clean AlN(0001)-(2×2) with Al adatoms, neutral B atom on Al's site, cell cross-section 1.00 nm² parallel to the surface by rev-vdW-DF2//r²SCAN+rVV10 (remark: r2SCAN+rVV10 missed its lab check) -> segregation energy from the fifth atomic layer to an adatom's place (negative if favourable) -1.25 eV, segregation energy from the fifth atomic layer to the top atomic layer (a site that bears an adatom) (negative if favourable) -0.60 eV, segregation energy from the fifth atomic layer to the top atomic layer (a threefold site) (negative if favourable) -0.86 eV, segregation energy from the fifth atomic layer to the third atomic layer (negative if favourable) -0.12 eV
clean GaAs(111)B(2×2) slab, neutral P atom on As's site, cell cross-section 1.66 nm² parallel to the surface by ωB97M-V//r²SCAN+rVV10 (remark: r2SCAN+rVV10 missed its lab check) -> segregation energy from the fifth atomic layer to an adatom's place (negative if favourable) 0.24 eV, segregation energy from the fifth atomic layer to the top atomic layer (a site that bears an adatom) (negative if favourable) 0.05 eV, segregation energy from the fifth atomic layer to the top atomic layer (a threefold site) (negative if favourable) 0.17 eV, segregation energy from the fifth atomic layer to the third atomic layer (negative if favourable) -0.08 eV